Simulation summary

Q: What does RPBE//rev-vdW-DF2 give for SiHCH2CHCH2* → SiCH2CHCH2* + H* on the Si-terminated NiSi2(111) surface (remark: not checked against measurements)?
A: The ΔE of reaction with adsorbates at infinite separation is 0.13 eV.

Task: estimate the harmonic transition-state theory on r2SCAN+rVV10//rev-vdW-DF2 result for the reaction CH3N(CH3)CHCN(CH3)CH3* + O* → CH3N(CH2)CHCN(CH3)CH3* + OH* on Co(0001) (remark: the same calculation in rev-vdW-DF2 missed its lab check on barriers).
Answer: log10 of the forward rate constant in s⁻¹ at 200 °C, per site at unit coverages 1.8, log10 of the forward rate constant in s⁻¹ at 300 °C, per site at unit coverages 3.7, log10 of the forward rate constant in s⁻¹ at 400 °C, per site at unit coverages 5.1 and log10 of the site-normalized backward rate constant in s⁻¹ at unit coverages, 300 °C 2.9

Task: estimate the HSE06 ΔSCF on r2SCAN geometries result for Sn on Ga's site in InGaZnO4 [P2/m] (Ga and Zn ordered in rows, charge +1, atom: Ga with 5 O at 1.88 to 2.25 Å, 3.2 Å from the defect) (remark: such values missed their lab check, which had only other elements).
Answer: Ga 2p core-level shift (CLS) referenced to the ideal bulk crystal 0.55 eV

Task: estimate the HSE06 result for the complex formed by a Ge substitutional on Al and an O vacancy defect in corundum (Al$_{2}$O$_{3}$) (charge -2, spin 1/2, about C1 symmetry, nucleus: Ge with 2 O at 2.13 to 2.41 Å and 2 Al at 2.34 to 2.36 Å, part of the defect and with the most spin) (remark: the isotropic part lacks core polarization).
Answer: ⁷³Ge Fermi contact hyperfine interaction -421 MHz and anisotropic ⁷³Ge hyperfine coupling constant b (A∥ = a + 2b) -27.5 MHz

Q: What does r2SCAN on HSE06 geometries give for N on O's site next to interstitial H in monoclinic ZrO2 [P21/c] (charge -1, spin 1/2, on the O site with 3 Zr at a mean 2.09 Å, about C1 symmetry, nucleus: H with 1 N at 1.03 Å and 2 Zr at 2.41 to 2.49 Å, part of the defect, 2.41 Å from the atom with the most spin) (remark: this charge is never the stable one)?
A: The isotropic hyperfine constant a of the ¹H nucleus is 5.85 MHz, the axial component b of the ¹H hyperfine tensor (with A∥ = a + 2b) is 1.85 MHz and the N↑ − N↓ in the atom's Voronoi cell is 0.011 electrons.

Task: estimate the PBEsol on rescaled r2SCAN geometries result for the interstitial-interstitial F–O complex in Al$_{2}$Cu [I4/mcm, #140] (θ phase structure, 96-site supercell, 4.47 Å apart, sharing no host neighbours, F beside 2 Al, O beside 4 Al) (remark: not checked against measurements).
Answer: binding energy E$_{b}$ (positive values indicate an attractive interaction) 0.032 eV

Task: estimate the DD-r2SCAN result for the complex formed by a substitutional As impurity and a substitutional O impurity in cubic diamond (C) (in its lowest form at each charge).
Answer: Ω$_{rel}$ for q = +1 with E$_{F}$ at the valence-band maximum 12.3 Å^3, relaxation volume for q = +1, E$_{F}$ at the CBM 13.2 Å^3, lowest (most negative or least positive) strain derivative of the formation energy among defect orientations, (001) biaxial tension, charge state +1, Fermi level at the valence band maximum -808 meV/%, largest (most positive) strain derivative of the formation energy among defect orientations, (001) biaxial tension, charge state +1, Fermi level at the valence band maximum -316 meV/%, strain derivative of the defect formation energy for uniaxial stress along [110] (tensile strain positive), charge state +1, E$_{F}$ at the VBM, minimum over defect orientations -496 meV/% and formation energy change per unit tensile strain under [110] uniaxial stress, highest value over orientations, q = +1, E$_{F}$ at the valence band maximum -40 meV/%

Task: estimate the HISS result for substitutional F on the O site in amorphous In-Ga-O (In:Ga = 1:2) (at an O site originally bonded to Ga at 1.94 Å, Ga at 1.97 Å, In at 2.19 Å, Fermi level at the conduction band minimum, against ½F2 and ½O2) (remark: a learned potential made the glass; not checked against measurements; one site in one model; includes a lasting rearrangement of the glass).
Answer: formation energy in charge state -1 0.35 eV

Q: What does PBEsol ΔSCF on r2SCAN+rVV10 geometries give for a Cl atom (bonded to Ti, and to Ti of the surface; one of 4 alike) of intact adsorbed TiCl4 on clean TiN(100) surface (coverage 0.86 per nm²) (remark: its lab check passed, but had no case like this)?
A: The Cl 2p3/2 XPS peak position on a Fermi-referenced binding-energy scale calibrated with one measured line is 199.13 eV.

Task: estimate the RPBE on r2SCAN+rVV10 geometries result for single copper adatom on suspended monolayer MoS$_{2}$ (1H polytype) without defects (remark: the same calculation in r2SCAN+rVV10 missed its lab check).
Answer: E$_{bind}$ at the most favourable binding site, free-atom reference, positive when bound 0.78 eV and E$_{TS}$ (through-sheet penetration, free atom = 0) 3.70 eV

Q: What does r²SCAN give for the 18 Zn atoms in amorphous indium gallium zinc oxide with an atomic ratio of In:Ga:Zn = 2:1:1 (defect-free, quenched sample 7) (remark: such values missed their lab check; a learned potential made the glass)?
A: The mean absolute C_Q(⁶⁷Zn) (all sites) is 26.0 MHz, the ⁶⁷Zn QCC C_Q (mean magnitude over the 14 atoms with oxygen coordination number 4) is 24.1 MHz and the ⁶⁷Zn QCC C_Q (mean magnitude over the 3 atoms with oxygen coordination number 5) is 26.4 MHz.

Q: What does r2SCAN+rVV10 give for pseudomorphic Ag on Os(0001) (2 monolayers)?
A: The work function is 4.72 eV, the shortest interfacial bond length to substrate Os is 2.90 Å, the q$_{Bader}$ per atom (first layer) is 0.02 e, the absolute Hirshfeld spin moment per atom of the top layer is 0.00 Bohr magnetons and the d-band center (ε$_{d}$) of the topmost layer relative to E$_{F}$ is -4.56 eV.

Task: estimate the r²SCAN result for InP [F-43m, #216] (under a constant hydrostatic tension of 2 GPa, in shear on (111) along [11-2], other stresses relaxed, stress and strain counted from the hydrostatic state).
Answer: ΔH$_{strain}$ at 21% shear strain 79.7 meV/atom, ΔH$_{strain}$ at 24.5% shear strain 104.4 meV/atom, ΔH$_{strain}$ at 28% shear strain 131.0 meV/atom, ΔH$_{strain}$ at 31.5% shear strain 159.3 meV/atom, ΔH$_{strain}$ at 35% shear strain 188.9 meV/atom and ΔH$_{strain}$ at 38.5% shear strain 219.5 meV/atom

Q: What does PBEsol give for a random distribution of aluminum vacancies in AlCu [C2/m, #12] (12.0 per 100 lattice sites, or 24% of the Al sites) (remark: the lattice partly rebuilt itself on relaxing; a cell changed shape, which a film might not allow; not fully relaxed)?
A: The typical spacing from one aluminum atom to the closest other aluminum atom is 2.72 Å, the typical d$_{NN}$(Al→Cu) is 2.44 Å and the typical spacing from one copper atom to the closest other copper atom is 2.46 Å.

Task: estimate the r2SCAN+rVV10 + harmonic transition-state theory on rescaled r2SCAN geometries and vibrations result for H diffusing interstitially in Ta [Im-3m, #229] (no tunneling, under 1 bar of H2, as if the solution stayed dilute and no compound formed) (remark: the same calculation in r2SCAN missed its lab check on activation energies; beyond the dilute limit, so only a formal value).
Answer: base-10 logarithm of the permeability in atoms per meter per second at 100 °C 23.1, base-10 logarithm of the permeability in atoms per meter per second at 400 °C 21.4 and base-10 logarithm of the permeability in atoms per meter per second at 800 °C 20.6

Task: estimate the r2SCAN+rVV10 result for the reaction SiMe3Cl → SiMe3* + Cl* (SiMe3Cl = chlorotrimethylsilane) on clean W(110) surface (1.13 nm² cell) (remark: not checked against measurements).
Answer: reaction energy from the separated reactants to the adsorbed products, with the surface annealed -2.56 eV

Q: What does rev-vdW-DF2 give for CCHCHCCHC adsorbed on Rh(111) with an I precoverage of 3.0 nm⁻² (1.01 nm² cell)?
A: The nearest surface Rh distance from adsorbate C is 1.93 Å, the largest C-C bond length inside the adsorbate is 1.43 Å and the longest intra-adsorbate C-H bond length is 1.10 Å.

Q: What does ωB97M-V/SMD//B3LYP-D4 give for the fourth transition state in the aqueous cleavage of the Si-N bond of SiH(NH2)2-NHSiH3 (a cluster model of hydrogen-rich nitride or polysilazane) by HF2⁻ (3 further explicit waters, etchant at 1 mol/L, associative path; at this point: Si-N breaks)?
A: The Wiberg index of the scissile Si–N bond to the leaving group is 0.15, the charge of the central Si in Knizia's intrinsic atomic orbital scheme is 1.60 e and the IAO charge q(N) of the leaving atom is -0.98 e.

Task: estimate the r²SCAN result for Si substituting for Mo at the coincidence interface of tetragonal MoSi2(110) with N-terminated WC-type TaN(0001) (one antisite atom per 0.71 nm², matched at 4:9 surface cells, rotated by 0.1°, TaN strained by 2.8% and 2.5%) (remark: not checked against measurements; an idealized interface, with no sites tried inside the TaN; the host has moments that may be an artifact; the fracture surfaces are metastable).
Answer: free-surface segregation energy from a substitutional site in bulk MoSi2 (negative if bound) (antisite atom on the TaN fracture surface) -7.92 eV

Q: What does r²SCAN give for an O atom (bonded to 2 In, 1 Ga and 1 Zn; 3.18 Å from the defect) at interstitial H (charge -1; as H on metal; nearest metals In at 1.8 Å, In at 2.0 Å, Ga at 3.2 Å, In at 3.3 Å and Zn at 3.5 Å) in amorphous indium gallium zinc oxide with an atomic ratio of In:Ga:Zn = 10:1:1 (remark: not checked against measurements; a learned potential made the glass; usually not the lowest form at this charge; without the cell's charged background, about 0.2 eV higher per unit of positive charge; with the core hole its sign may differ)?
A: The O 1s binding energy shift in the initial-state approximation, relative to the O mean in the pristine film is -0.17 eV and the initial-state ΔBE(O 1s) vs. the same atom without the defect is 0.06 eV.

Q: What does r2SCAN+rVV10 give for polar orthorhombic (Pca21) ZrO$_{2}$ with Ti on 12.5% of the cation sites ((001) film at 0% biaxial strain, one quasi-random Zr28Ti4O64 cell) (remark: not checked against measurements)?
A: The lattice parameter a is 5.260 Å, the b-axis lattice parameter is 5.017 Å and the unit-cell dimension along the c axis is 5.057 Å.

Task: estimate the RPBE on rescaled rev-vdW-DF2 geometries result for substitutional Ti on the Ni site 0.7 Å below the Ni-terminated δ-Ni$_{2}$Si(100) surface (axes b < a < c) (remark: the same calculation in rev-vdW-DF2 missed its lab check on pure metals; a host atom moved far off its site).
Answer: ΔE$_{seg}$ (this site minus the equivalent site at 3.8 Å depth) -0.01 eV

Task: estimate the CCSD(T)//ωB97X-D3(BJ) result for the gas-phase dissociative ionization e⁻ + Si(nBu)F2 → SiF2 + nBu⁺ (rearranged) + 2 e⁻ (remark: not checked against measurements).
Answer: thermochemical threshold E$_{th}$(0 K) 8.76 eV

Task: estimate the r2SCAN+rVV10 result for F-substituted a-HfO$_{2}$ (initially bare, 5.0 O nm⁻² replaced, 2 F for each) (1.20 nm² cell) (remark: a rebuilt layer, which a real surface needn't reach; from a provisional projection; one patch of a glass that a learned potential made).
Answer: pre-modification mean ICOHP of the back bonds to O that survive, at surface Hf that becomes bonded to 2 added F -4.47 eV and mean ICOHP of the intact Hf–O back bonds after modification, for surface Hf bonded to 2 added F -4.63 eV

Task: estimate the r2SCAN + spin-orbit coupling result for B$_{4}$Rh$_{5}$Sr$_{2}$ [Fmmm, #69] (r2SCAN structure, axes a < b < c).
Answer: a-axis ρ₀λ figure of merit in the constant-mean-free-path approximation 18.0 ×10⁻¹⁶ Ω m², resistivity–mean free path product for transport along b, constant-λ approximation 20.8 ×10⁻¹⁶ Ω m², ρλ along the c axis at constant λ 20.0 ×10⁻¹⁶ Ω m² and resistivity times electron mean free path (same λ for all states, from the directional mean of the conductivity) 19.5 ×10⁻¹⁶ Ω m²

Task: estimate the ωB97M-V//PBE0-D3(BJ) result for the gas-phase reaction Ag(hfac)(vtms) → Ag(hfac) + SiMe3(vinyl) (hfac: hexafluoroacetylacetonato, vtms: vinyltrimethylsilane) (remark: not checked against measurements).
Answer: DH_298 (bond dissociation enthalpy) 121.0 kJ/mol, reaction Gibbs energy, Δ$_{r}$G, at T = 298 K and p = 1 bar 66 kJ/mol, reaction Gibbs energy, Δ$_{r}$G, at T = 500 K and p = 1 bar 26 kJ/mol and reaction Gibbs energy, Δ$_{r}$G, at T = 700 K and p = 1 bar -13 kJ/mol

Q: What does rev-vdW-DF2//r2SCAN+rVV10 give for the reaction CHO2* → CHO* + O* at a full inhibitor layer of HCOOH (bound by HCOOH → CHO2* + ½ H2; 7.6 per nm²) on bare Ru(0001) (1.57 nm² cell) (remark: r2SCAN+rVV10 missed its lab check on layers' densities and losses; a higher saddle may lie on the way)?
A: The activation energy E$_{a}$ is 1.92 eV.

Q: What does HSE06 give for tetragonal (P42/nmc) ZrO$_{2}$ co-doped with Gd on 12.5% and Ti on 6.25% of the cation sites, with compensating vacancies on 3.12% of the O sites (stress-free, one quasi-random Zr26Gd4Ti2O62 cell) (remark: not checked against measurements; the tetragonal cell is distorted, and is tetragonal only on average)?
A: The shortest pseudocubic lattice parameter is 5.107 Å, the pseudocubic lattice parameter b$_{pc}$, with a$_{pc}$ ≤ b$_{pc}$ ≤ c$_{pc}$ is 5.140 Å and the largest of the three pseudocubic cell lengths is 5.164 Å.

Task: estimate the HSE06 on r2SCAN+rVV10 geometries result for sphalerite-structure AlN:Lu (4.17 at.% of cations) (stress-free, one quasi-random Al46Lu2N48 cell) (remark: this method missed its lab check).
Answer: computed bandgap energy (counting any defect levels) 4.5 eV

Task: estimate the rev-vdW-DF2 result for hexagonal MoP.
Answer: top of the phonon spectrum, neglecting LO/TO splitting 427 cm^-1, zero-point vibrational energy (ZPVE) 0.053 eV/atom and S$_{vib}$ at 298 K per mole of formula units 42.5 J/(mol K)

Task: estimate the B2GP-PLYP-D3(BJ)//ωB97X-D3(BJ) result for the formation of the PH$_{3}$⁺/InCl$_{2}$⁻ ion pair in electron collisions with free InCl$_{2}$(PH$_{3}$) molecules (remark: not checked against measurements).
Answer: thermochemical threshold E$_{th}$(0 K) 6.83 eV

Task: estimate the RPBE on r2SCAN geometries result for Al on Ni's site at the antiphase boundary on (112) in NiAl [Pm-3m] (with a shift of 1/2[11-1]) (remark: not checked against measurements).
Answer: E$_{seg}$ at the site nearest the fault plane, negative for binding -0.965 eV